Simulation summary

| Formula | Space group | Case | Functional | Remark | Result | expt. |
|---|---|---|---|---|---|---|
| IGZO | Cmcm | - | r2SCAN | - | theoretical density 6.25 g/cm3; E_hull (compound itself excluded from the hull) 62 meV/atom; cohesive energy of the solid 4.42 eV/atom | ZnInGaO4 (amorphous): density 5.9 g/cm³ (film, X-ray reflectivity) |
| silicon(IV) selenide | P21/c | P on the Se site | the study of a defect (r2SCAN+rVV10, against HSE06's band edges) | - | formation energy of the defect with the Fermi level at mid-gap, under growth conditions that favour it 1.07 eV | - |
| CaAg | Pm-3m | - | r2SCAN | - | calculated energy gap 0.00 eV | - |
| Pd2TlPb3 | Fmm2 | - | RPBE | +3.83 eV on another face | OOH adsorption energy (RPBE) 3.63 eV | - |